Calculated properties

Crystal & Symmetry & System & Method & Remark & Result \\
\hline
α-quartz SiO$_{2}$ & P3$_{2}$21 & Zr$_\text{Si}$-C$_\text{Si}$ pair, charge +1, spin 1/2, about C1 symmetry, nucleus: O with 2 Si at 1.60 to 1.63 Å, 2.52 Å from the atom with the most spin & PBEsol on HSE06 geometries & - & isotropic ¹⁷O hyperfine constant A$_{iso}$ -1.00 MHz; ¹⁷O anisotropic hfi parameter (A∥ − a)/2 -19.5 MHz; e²qQ/h for ¹⁷O -4.26 MHz; Voronoi atomic spin population ρ 0.116 electrons \\
antiferrodistortive SrTiO$_{3}$ & - & point defect Cd$_\text{Ti}$, M$_{tot}$ = 1 μ_B at q = +1, M$_{tot}$ = 0 μ_B at q = 0, metastable state at q = 0 & DFT (r2SCAN) & one charge would lose its carrier to a band; depends on the cell's size; may include a distortion of the host itself; such barriers missed their lab check, and real ones can be far lower & electron capture barrier E$_{b}$ (classical, CCD, initial charge state q = +1) 0.34 eV \\
O diffusion along the coincidence interface of Rh(111) with β-Si$_{3}$N$_{4}$(0001) & - & 25:3 supercell match, relative rotation 30°, with the strain (2% and 2%) applied to Si$_{3}$N$_{4}$ & DFT (r2SCAN) & this method missed its lab check; an idealized interface; metastable, as the host can rebuild around the defect & segregation energy relative to the most stable site in bulk Rh (negative = favourable) -2.76 eV \\
aqueous-phase scission of the silicon–oxygen bond in Si(OSiH$_{3}$)$_{3}$-OSiH$_{3}$ (a molecular model for SiO$_{2}$) by the H$_{2}$PO$_{4}$⁻ ion & - & 3 additional explicit water molecules, 1 M etchant, associative mechanism & B3LYP-D4/C-PCM & this method missed its lab check & rise in G at 25 °C evaluated between the same two points as the ωB97M-V barrier 68.4 kJ mol⁻¹ \\
Th diffusion along the coincidence interface of Ir(111) with TiN(001) & - & 16:11 supercell match, relative rotation 4.3°, with the strain (3.6% and 0.3%) applied to TiN & DFT (r2SCAN) & this method missed its lab check; an idealized interface & energy of substitutional Th relative to the lowest-energy Th configuration there 0.00 eV; energy difference between the substitutional Th–vacancy pair on Ir sites and the most stable state of Th there 0.12 eV \\
Ga$_{7}$AlAs$_{8}$ & F$\bar{4}$3m & point defect Pb$_\text{Al}$, atomically ordered alloy & r2SCAN with HSE06 band edges & this method missed its lab check on levels & zero-phonon energy for hole capture at a centre of charge 0 1.32 eV; lattice relaxation energy for hole capture by the 0 charge state 0.14 eV; avg. phonon energy (h⁺ capture at q = 0) 24 meV; lower bound to the Huang-Rhys S factor for hole capture at a centre in charge state 0 5.8; classical energy barrier for hole capture by multiphonon emission at charge 0 2.43 eV; 300 K emission peak width (FWHM) for capture of a VBM hole by the 0 charge state 0.21 eV \\
one H atom on free-standing graphene with a 21.8° tilt boundary of pentagons and heptagons & - & at the transition state for passing through & HSE06-D3(BJ) on r2SCAN+rVV10 geometries & bonds of the sheet break open & total magnetization 1 Bohr magnetons \\
diamond(100)-(2×1), with one H on each dimer atom, after replacing 11.9 H per nm² by Cl & - & removal of one surface atom as CCl(g), in-plane supercell area: 1.01 nm2 & RPBE//r2SCAN+rVV10 & not checked against measurements; an upper bound & minimum removal energy over the sites sampled, any ligands coming from the surface 5.52 eV \\
the aqueous reaction Si(OH)2(CH3)2 + H2O → CH4 + Si(OH)3(CH3) & - & undissociated molecules at 1 mol/L in pure water, no explicit solvent & PBE0-D3(BJ)/SMD//B3LYP-D4 & checked against only a few measurements & ΔG$_{rxn}$ at 25 °C -99.2 kJ mol⁻¹ \\
SiO$_{2}$ on fully strained Si$_{0.75}$Ge$_{0.25}$(110) (a$_{∥}$ = a_Si) & - & Si dangling bond (backed by three Si, a centre of the Pb family) with added Cl near the interface, 0.8 Å from interface 2 on the Si$_{0.75}$Ge$_{0.25}$ side & hybrid DFT (HSE06) & one site in one model; the site was built around H, so may be tight; a lower structure may be missing; not checked against measurements & dissociation energy for release of a free Cl atom, defect charge q = 0 in both initial and final states 2.90 eV; energy gain upon attaching an isolated chlorine atom with the electron chemical potential at the VBM of Si$_{0.75}$Ge$_{0.25}$ 2.90 eV; binding energy relative to an isolated Cl atom with the Fermi level at midgap of Si$_{0.75}$Ge$_{0.25}$ (positive = bound) 2.90 eV; energy cost of removing the bound Cl as a free atom with E$_{F}$ at the conduction band edge of Si$_{0.75}$Ge$_{0.25}$ 2.86 eV \\
aqueous-phase reaction between Si(NH$_{2}$)(NHSiH$_{3}$)$_{3}$ and H$_{3}$PO$_{4}$ giving Si(NHSiH$_{3}$)$_{3}$(OP(O)(OH)$_{2}$) and NH$_{3}$ & - & undissociated solutes at 1 mol L⁻¹ in pure water, no explicit solvent molecules & PBE0-D3(BJ)/SMD//B3LYP-D4 & checked against only a few measurements & ΔG$_{rxn}$ at 25 °C -50.1 kJ mol⁻¹ \\
reaction Mo((CH3)3CN)Cl2* → Mo((CH3)3CN)Cl* + Cl* on Mo(110) & - & - & harmonic transition-state theory on rev-vdW-DF2 & this method missed its lab check on barriers; a bond is so stretched that an adsorbate may be little more than its pieces; no saddle, as the path falls straight to the products & log10 k$_{f}$(200 °C) in s⁻¹ 13.0; log10 k$_{f}$(300 °C) in s⁻¹ 13.1; log10 k$_{f}$(400 °C) in s⁻¹ 13.1 \\
TiO$_{2}$ & I4$_{1}$/amd & (001) face, anatase structure, 19.2 Å slab, relaxed in the 1×1 cell, cut between atomic planes 1.58 Å apart, with O outermost on both sides, for the O atom 2.49 Å below the outermost atom & DFT (r2SCAN) & - & outward displacement from the ideal bulk position 0.00 angstrom; in-plane shift Δr$_{∥}$ from the bulk lattice site 0.11 angstrom; net Bader charge -1.17 e; d$_{min}$(O-Ti) 1.925 angstrom \\
amorphous In-Ga oxide (In:Ga = 2:1) & - & In atom (bonded to 6 O; 2.83 Å from the defect) at an O vacancy holding two H (charge +2; as one H on metal and a hydroxyl; the missing O was bonded to 1 In and 2 Ga; nearest metals Ga at 1.8 Å, Ga at 2.0 Å, In at 2.6 Å, In at 3.3 Å and In at 3.3 Å) & LAK on r2SCAN geometries & such values missed their lab check, which had only other elements; a learned potential made the glass; includes a lasting rearrangement of the glass & quadrupole coupling constant C_Q of ¹¹⁵In -185 MHz \\
alpha-Al2O3 & R-3c & Zn on Al's site next to Zn on Al's site, in its lowest form at each charge & hybrid DFT (HSE06) & the supercell may bias an open shell's anisotropy; its two charges lie on unlike sites or axes; not checked against measurements & ε(0/-1) − E$_{VBM}$ at ΔV/V = -1.5% (hydrostatic) 1.011 eV; ε(0/-1) − E$_{VBM}$ at ΔV/V = +1.5% (hydrostatic) 1.020 eV; ε(0/-1) − E$_{VBM}$ at -2% biaxial (001) strain 1.020 eV; ε(0/-1) − E$_{VBM}$ at +2% biaxial (001) strain 0.832 eV; (0/-1) charge transition level above the VBM at -1% strain under uniaxial stress along [100], most favorable defect orientation 1.010 eV; (0/-1) charge transition level above the VBM at +1% strain under uniaxial stress along [100], most favorable defect orientation 0.966 eV \\
reaction RhCp(CO)2* → RhCp(CO)* + CO* on Rh(211) precovered with 7.9 O per nm² & - & periodic surface cell of 1.78 square nanometres & rev-vdW-DF2 & the barrier may be too high, as the path starts above the reactants' lowest state; the layer rearranges into a higher form than its reference, and a lower one may exist & r(Rh···C) of the scissile bond in the transition structure 2.57 angstrom; imaginary frequency of the transition state (magnitude, rigid slab) 83 1/cm; q$_{ads}$(TS), net Bader charge -0.21 e; E$_{ZPE}$(TS) − E$_{ZPE}$(IS) -0.02 eV \\
diffusion of the pair of substitutional S and a vacancy on Al sites along the Σ3 (112)[1-10] symmetric tilt grain boundary in CsCl-type IrAl & - & - & RPBE & not checked against measurements & segregation energy of the defect from the IrAl lattice interior (negative = trapped at the boundary) -0.89 eV \\
gaseous ScCl2(NHtBu) & - & name: (tert-butylamido)dichloroscandium & ωB97M-V//ωB97X-D3(BJ) & - & energy of the optimised, rearranged cation relative to the vertically ionised molecule -0.84 eV; ΔE$_{relax}$ (anion, neutral geometry → anion geometry) -0.24 eV \\
cleavage of CH$_{3}$CHCHC* into CH$_{2}$CHCHC* and H* on the Al/Cu-terminated (101) surface of θ-phase CuAl$_{2}$ & - & - & harmonic transition-state theory on optB88-vdW//rev-vdW-DF2 & the same calculation in rev-vdW-DF2 missed its lab check on barriers; the surface itself rearranges & log10 of the backward rate constant in site⁻¹ s⁻¹ at 300 °C and unit coverages 4.5 \\
one excess Co atom in amorphous carbon hydrogenated to 36 at.% H & - & averaged over the lowest-energy site in each cell & PBEsol on r2SCAN geometries & not checked against measurements; the glass is a bond-switching model; charge or spin leaves the guest in some cells; this method may prefer other sites & (+1/0) CTL above the VBM 0.41 eV \\
free-standing (001) slab of polar orthorhombic (Pca21) HfO$_{2}$ with 4 cation layers & - & [001] polar axis, 1×2 in-plane supercell, 1 extra O²⁻ on the positive surface and 1 missing from the negative surface per 52 Å² & r2SCAN+rVV10 & not checked against measurements; it may have no barrier to the lower form; only metastable & deviation of the cation interplanar spacing d_1,2 from its bulk value (planes indexed from the surface with positive polarization charge) -3.8 %; deviation of the cation interplanar spacing d_2,3 from its bulk value (planes indexed from the surface with positive polarization charge) -0.6 %; deviation of the cation interplanar spacing d_3,4 from its bulk value (planes indexed from the surface with positive polarization charge) -3.1 % \\
(111)-oriented silicon in which every top surface atom carries one H atom & - & etch step (*Si)3SiCl + HF(g) → (*Si)2SiClF + *SiH (HF breaking the Si-Si back bond), lateral cell size: 1.15 nm² & r2SCAN+rVV10 & - & change in zero-point energy upon adsorption, before reaction 0.05 eV \\
TiSi$_{2}$ & Cmcm & vanadium-for-titanium substitution, chemical potentials bounded by the elemental phases or spontaneous vacancy formation, competing compounds not considered & PBEsol on r2SCAN geometries & not checked against measurements & defect formation energy of dissolved V, Ti-rich chemical potentials, bulk V reference 0.90 eV; defect formation energy of dissolved V, Si-rich chemical potentials, bulk V reference -1.11 eV \\
additional molybdenum atom in the amorphous Ga$_{2}$O$_{3}$ matrix & - & averaged over the lowest-energy site in each cell & PBEsol on r2SCAN geometries & not checked against measurements; a learned potential made the glass; charge or spin leaves the guest in some cells; this method may prefer other sites & (+5/+4) CTL above the VBM 0.77 eV \\
a-GaZnO (Ga:Zn = 2:1) & - & O atom (bonded to 3 Ga; 2.95 Å from the defect) at an O vacancy with one H 4.1 Å away (charge -1; as H on metal; the missing O was bonded to 2 Ga and 1 Zn; the metals nearest to the vacant site are Zn at 1.3 Å, Ga at 1.4 Å, Ga at 2.5 Å, Ga at 3.3 Å and Ga at 3.7 Å) & DFT (r2SCAN) & such values missed their lab check; a learned potential made the glass; metals trap two of the electrons; includes a lasting rearrangement of the glass & ¹⁷O quadrupole coupling constant (C_Q) 4.83 MHz; quadrupolar asymmetry 0.72 \\
SiH$_{3}$N(CH$_{3}$)$_{2}$* → N(CH$_{3}$)$_{2}$* + SiH$_{3}$* on the (111) face of NiSi, Ni/Si-terminated, with 1.9 Cp nm⁻² preadsorbed & - & periodic surface cell of 1.54 square nanometres & r2SCAN+rVV10//rev-vdW-DF2 & the same calculation in rev-vdW-DF2 missed its lab check on clean surfaces' barriers; a lower path, on which other bonds change too, may exist; any barrier to entering the layer is left out & apparent activation barrier, referenced to the gas-phase reactant -0.49 eV \\
Ag & Fm$\bar{3}$m & diffusion of the Zn$_\text{Ag}$-V$_\text{Ag}$ complex, path: the lowest for long-range travel & RPBE & - & E$_{m}$ 0.43 eV \\
the reaction SiH2Br2* → SiHBr2* + H* on Si-terminated hexagonal MoSi2(10-11) & - & - & harmonic transition-state theory on optB88-vdW//rev-vdW-DF2 & the same calculation in rev-vdW-DF2 missed its lab check on barriers; the surface itself rearranges; a bond is so stretched that an adsorbate may be little more than its pieces; the saddle is mainly another motion than the bond's breaking; further bonds break past the saddle & log10 of the backward rate constant in site⁻¹ s⁻¹ at 300 °C and unit coverages 2.5 \\
bixbyite In$_{2}$O$_{3}$ & Ia$\bar{3}$ & V$_\text{In}$-N$_\text{O}$ pair, charge +1, spin 1/2, on the In site with 6 O at a mean 2.19 Å, about C1 symmetry, nucleus: In with 5 O at 2.09 to 2.24 Å, 3.45 Å from the atom with the most spin & DD-PBE0 on HSE06 geometries & this charge is never the stable one & ¹¹⁵In nuclear quadrupole coupling constant -151 MHz; Voronoi atomic spin population ρ 0.001 electrons \\
near-interface Si dangling bond with three O back-bonds at SiO$_{2}$/Si-strained Si$_{0.5}$Ge$_{0.5}$(001) & - & 3.6 Å into the amorphous SiO2 from interface 2, total charge 0, reaction: Si-H + NH3 → Si-NH2 + H2 & DFT (r2SCAN) & one path at one site in one model; the reactants have a lower arrangement; not checked against measurements & initial-state energy relative to the isolated neutral passivated site and gas-phase NH$_{3}$ 0.00 eV \\
hydrogenated amorphous silicon carbon nitride (SiCN:H) with 21 at.% H (model composition Si$_{46}$N$_{32}$C$_{26}$H$_{28}$) & - & reaction Si-C + H2 → Si-H + H-C of one molecule with one Si-C bond, for a single site chosen for its low-energy transition state, bond length 2.03 Å, the Si under attack bound to 2 N and 2 C and the departing C to 4 Si, Si–C–Si angles to the bond 112°, 121° and 131° & r2SCAN+rVV10 & this method missed its lab check on reaction energies; the glass is a bond-switching model; this glass's gap and easiest reactions may be those of defects & product-state energy with the free molecule plus empty glass as the zero of energy (negative = more stable) -0.40 eV \\
luzonite Ga$_{3}$AlAs$_{4}$ & - & point defect Ru$_\text{Ga}$, atomically ordered alloy & r2SCAN with HSE06 band edges & a charge may not be stable & lowest thermodynamically stable charge state -2 e \\